Calculations on the surface reaction Al(CH$_3$)$_3$(ads) + RuOF$_4$(ads) → Al(CH$_3$)$_3$F(ads) + RuOF$_3$(ads) on Ru(0001) with harmonic transition-state theory on r2SCAN+rVV10//rev-vdW-DF2 (remark: the same calculation in rev-vdW-DF2 missed its lab check on barriers; a bond is so stretched that an adsorbate may be little more than its pieces; a pose with a barely broken bond is lower; only an estimate, as no saddle converged) yield a log10 of the site-normalized backward rate constant in s⁻¹ at unit coverages, 300 °C of -3.4. With harmonic transition-state theory on RPBE//rev-vdW-DF2, we obtain for the reaction TiI4* → TiI3* + I* on N/Ti-terminated TiN(100) (remark: DFT didn't follow the whole path) a log10 of the site-normalized backward rate constant in s⁻¹ at unit coverages, 300 °C of 2.7 and a log10 of the reactive uptake coefficient per gas-surface collision at T = 300 °C of -1.1. Calculations on AlH$_3$F_ad → AlH$_3$_ad + F_ad on Al-terminated γ-TiAl (110) with harmonic transition-state theory on optB88-vdW//rev-vdW-DF2 (remark: the same calculation in rev-vdW-DF2 missed its lab check on barriers; the barrier may be far too high, as the path may not begin at the reactant's lowest pose) yield a log10 of the site-normalized backward rate constant in s⁻¹ at unit coverages, 300 °C of 10.2. With harmonic transition-state theory on r2SCAN+rVV10//rev-vdW-DF2, we obtain for the elementary step *SiH$_3$OC(CH$_3$)(CHC(CH$_3$)(O)) → *acac + *SiH$_3$ over CoSi$_2$(111) (Si-terminated) (acac: acetylacetonate) (remark: the same calculation in rev-vdW-DF2 missed its lab check on barriers) a log10 of the site-normalized backward rate constant in s⁻¹ at unit coverages, 300 °C of -0.7 and a log10 of the reactive uptake coefficient per gas-surface collision at T = 300 °C of -0.5.